Computed values

rev-vdW-DF2 run on clean Ag(111), ordered monolayer of the carboxylic acid C7H6O2 (R-COOH → RCOO* + ½ H2, R = phenyl), 3.97 molecules/nm², 2 per cell (remark: this kind of calculation missed its lab check; such tilts were far too large) finished: tail tilt ⟨θ⟩ from the surface normal = 20 °